Computed values

At the r2SCAN meta-GGA level, rhombohedral PtNiF₂ (platinum nickel fluoride) (No. 166) shows a V/N of 15.1 Å³ per atom.
According to HSE06 hybrid DFT, substitutional Ag on the Sc site (Ag_Sc) in cubic Sc₄C₃ (scandium carbide) (No. 220) (1 of 16 replaced) has a calculated maximum gap around the Fermi energy of 0.987 eV and a calculated ε(lowest unoccupied) − ε(highest occupied) of 0.000 eV.
According to optPBE-vdW, the (10-11) surface of Co4Pd (R-3m) (8.8 Å film) has an E_vac − EF of 4.83 eV.
At the r2SCAN meta-GGA level, substitutional S on the Sb site (S_Sb) in monoclinic Sc₄AsSbBi₂ (No. 10) (1 of 4 replaced) shows a substitutional energy of -1.80 eV.
At the GGA-PBEsol level, tetragonal Ti-Zn-Al compound Ti₂ZnAl (No. 123) shows an average DOS within approximately ±0.2 eV of the Fermi level of 0.946 states/eV per atom, a mean carrier speed at the Fermi energy of 2.687 10⁵ m/s, a Voigt–Reuss–Hill shear modulus of 57.73 GPa, a Young's modulus (Voigt–Reuss–Hill average) of 149.5 GPa, an elastic stiffness coefficient c11 of 159.3 GPa and an elastic stiffness coefficient c12 of 99.75 GPa.
According to GGA-PBEsol, a slab cut parallel to the (112̄0) plane of Pt-Ni compound Pt₇Ni₂ (parent-cubic {211} orientation, thickness of about 7 Å, with replacement of the outermost platinum by iridium) has an average DOS within approximately ±0.2 eV of the Fermi level of 1.623 states/eV per atom, a DOS spin polarization near EF of -22.23 % and a highest spin moment of any atom of 0.820 Bohr magnetons.
According to HSE06 hybrid DFT, Hf3Ir5B2 (P4/mbm) has an average DOS within approximately ±0.4 eV of the Fermi level of 0.199 states/eV per atom.
At the r2SCAN meta-GGA level, substitutional Ti on the Hf site (Ti_Hf) in tetragonal HfGeO₄ (No. 125) (1 of 8 replaced) shows a substitutional energy of 2.53 eV.
At the GAM level, a neutral W vacancy defect (Vac_W) (site 3 of 3) in trigonal W₃NbS₅Se₃ (No. 156) (36 atoms per supercell) shows an average DOS within approximately ±0.4 eV of the Fermi level of 0.382 states/eV per atom.
At the r2SCAN meta-GGA level, the (0 1 0) facet of monoclinic Gd₂OS₂ (No. 14) (thickness t = 10.4 Å) shows a highest spin moment of any atom of 6.929 Bohr magnetons.
At the HISS level, the (1 1 0) facet of cubic Fr₂TlAlF₆ (francium thallium aluminum fluoride) (No. 225) (thickness t = 12.9 Å) shows a valence band maximum below the vacuum level of 7.94 eV.
At the mBEEF level, a neutral Pd vacancy defect (Vac_Pd) (site 5 of 5) in tetragonal Y-Pd-Bi compound Y₃Pd₁₂Bi (No. 123) (32 atoms per supercell) shows an average DOS within approximately ±0.4 eV of the Fermi level of 0.438 states/eV per atom.
According to DFT-LDA, the (1 0 1) facet of tetragonal Nb-Rh compound NbRh (No. 123) (thickness t = 11.4 Å) has a calculated electronic band gap of 0.00 eV. Measurements on bulk NbRh (L1_0, P4/mmm) find a band gap of 0 eV (a metal, no gap).
According to PET-OMat-S (machine-learned potential), substitutional Sn on the Si site (Sn_Si) in trigonal Mo₄W₂C₅Si (No. 156) (1 of 4 replaced) has a substitutional energy of 2.01 eV.
According to r2SCAN meta-GGA, rhombohedral VTi₄C₂N₃ (No. 160) has an average DOS within approximately ±0.4 eV of the Fermi level of 0.394 states/eV per atom.
At the r²SCAN+D3(BJ) level, a two-dimensional crystal of monoclinic AsP (No. 11) (3 layers thick) shows an electron affinity (EA) of 4.38 eV.
According to HSE06 hybrid DFT, a neutral Ga-on-In antisite (Ga_In) in trigonal InGa₃Sb₄ (indium gallium antimonide) (No. 156) (32 atoms per supercell) has a calculated maximum gap around the Fermi energy of 0.322 eV and a calculated ε(lowest unoccupied) − ε(highest occupied) of 0.322 eV. Experiment gives undoped Ga0.75In0.25Sb (alloy, F-43m) a band gap of 0.5 eV (polycrystal, 300 K, electrical and optical).
According to HSE06 hybrid DFT, substitutional Zn on the Cu site (Zn_Cu) in tetragonal CuK₄CsO₂Se (No. 123) (1 of 4 replaced) (remark: doubtful) has a net spin magnetisation per cell of 1 Bohr magnetons.
At the GGA-PBEsol level, the (11-20) surface of SrPdSb (P-6m2) (9.1 Å film) shows an E_surf of 0.97 J m-2.
At the MS-B86bl level, orthorhombic Ca₂TiPd₃Sb₄ (calcium titanium palladium antimonide) (No. 21) shows an average DOS within approximately ±0.4 eV of the Fermi level of 0.400 states/eV per atom, a DOS spin polarization near EF of 18.63 % and a highest spin moment of any atom of 0.487 Bohr magnetons.
At the r2SCAN meta-GGA level, Ni substituting for Pt in Mg5Rh2Pt (Pbam) (1 in 4) shows an average DOS within approximately ±0.4 eV of the Fermi level of 0.381 states/eV per atom.
At the LAK level, a neutral Au-on-Bi antisite (Au_Bi) in cubic Au-Ni-Bi compound AuNiBi (No. 216) (24 atoms per supercell, pure elements as reference) (remark: doubtful: it includes the strain energy of another functional's geometry) shows an E_form of 0.06 eV.
At the TASK level, the (110) surface of Cs2OsCl6 (Fm-3m) (10.8 Å film) shows a valence band maximum below the vacuum level of 5.37 eV.
According to WC, substitutional In on the vanadium site (In_V) in cubic Cs₂VBr₆ (cesium vanadium bromide) (No. 225) (1 of 4 replaced) has a net spin magnetisation per cell of 2 Bohr magnetons and a highest spin moment of any atom of 0.870 Bohr magnetons.
According to GGA-PBEsol, the (1 1 0) facet of monoclinic Mg₂V₂O₇ (magnesium vanadium oxide) (No. 12) (thickness t = 15.1 Å) has an electron affinity (EA) of 4.80 eV.
At the BLYP level, a neutral P-on-Ga antisite (P_Ga) (site 7 of 8) in monoclinic Ga₈P₅Sb₃ (No. 6) (32 atoms per supercell, pure elements as reference) (remark: doubtful: it includes the strain energy of another functional's geometry) shows an E_form of 1.62 eV.
At the r²SCAN+SOC level, the (101̄0) facet of hexagonal Y₃PdZn₃Si₂ (yttrium palladium zinc silicide) (No. 189) (thickness t = 17.6 Å) shows an E_surf of 1.48 J m-2.
At the HSE06 hybrid DFT level, Li substituting for Au in Ti4AuC2As (P-6m2) (1 in 4) shows an average DOS within approximately ±0.4 eV of the Fermi level of 0.486 states/eV per atom.
At the r2SCAN meta-GGA level, triclinic Nb₅PdSe₈ (niobium palladium selenide) (No. 1) (short dopant–dopant distance) shows a minimum distance between the two palladium atoms of 2.743 Å.
At the GGA-PBEsol level, monoclinic SiC₃O₈ (No. 5) (remark: doubtful) shows a reciprocal of the direction-averaged inverse hole effective mass of 2.766 m_0.
According to vdW-DF3-opt2, IrRhSn (Pnma) has a calculated electronic band gap of 0.00 eV.
According to SG4, the (010) surface of In2AlF6 (C2/m) (14.5 Å film) (remark: doubtful: it includes the strain energy of another functional's geometry) has an E_surf of 0.17 J m-2.